Computed values

According to PET-OMAD-S (machine-learned potential), NbSiC2 (space group P3m1, #156) (+2% biaxial strain in the (0001) plane) has a strain energy E_s of 10.21 meV/atom and a mean biaxial stress (tension positive) of 6.584 GPa.

According to WC, simple cubic elemental bismuth has an average DOS within approximately ±0.2 eV of the Fermi level of 0.576 states/eV per atom and an average Fermi velocity of 16.33 10⁵ m/s.

According to DFT (PBE), Sr2AgInO4 (space group P4/mmm, #123) (on the lattice of Ba2AgInO4) (remark: without LO-TO splitting) has a top zone-centre optical mode of 637 1/cm.

According to DFT (PBEsol), SrNi2As2 (space group I4/mmm, #139) (+3% biaxial strain in the (001) plane, other dimensions held) has an average DOS within approximately ±0.2 eV of the Fermi level of 0.637 states/eV per atom.

According to DFT (PBE), ordered CoSi0.5Ge0.5 (space group Pmc21, #26) has a first-shell Ge bond distance (max.) of 2.681 angstrom.

According to SevenNet-l3i5+D3(BJ) (machine-learned potential), Ba2Ge (space group Pnma, #62) (+1% uniaxial strain along [100]) has a strain energy E_s of 0.212 meV/atom and a σ_uniaxial (tensile > 0) of 0.176 GPa.

At the PET-OMat-S (machine-learned potential) level, HgMnSSe (space group R3m, #160) shows a formation energy of -0.41 eV per atom.

According to DFT (PBEsol), Mg4CdZnO6 (space group P-3m1, #164) has a V/N of 10.0 A^3/atom.

At the GLLB-SC level, Ba2SrZr2SnO9 (space group P3m1, #156) (+2% biaxial strain in the (0001) plane, other dimensions held) shows a calculated minimum direct band gap of 6.732 eV.

At the RPBE level, V2Se8I (space group I422, #97) shows a V/N of 29.1 A^3/atom.

At the DFT (PBE) level, GeSn8C (space group Imm2) shows a formation energy of 0.35 eV per atom.

At the DFT (PBE) level, CuGaOSe (space group P3m1, #156) (on the lattice of CuGaOTe) (remark: doubtful) shows an average Fermi velocity of 3.280 10⁵ m/s.